Simulation summary

ordered Ga0.5Al0.5BN2 [P3m1] | r²SCAN+rVV10 | orientationally averaged effective hole mass (harmonic average): 0.763 m_e
HfAl2CaO6 [R32] | DFT (PBE) | orientationally averaged effective hole mass (harmonic average): 0.939 m_e
PtHfS4 [P2/m] | WC | orientationally averaged effective hole mass (harmonic average): 0.588 m_e
ordered Cd0.25Zn0.75O [Cm], pressurized to 12 GPa | DFT (PBE) | orientationally averaged effective hole mass (harmonic average): 0.281 m_e